formula & method & remark & work of separation [J/m²] \\
\hline
Ta(110) on SrTiN₂(001) & r²SCAN+rVV10 & this method failed a lab check: work of separation & 1.89 \\
ZrMo₂(100) on ZnO(11-20) & r²SCAN+rVV10 & this method failed a lab check: work of separation & 3.11 \\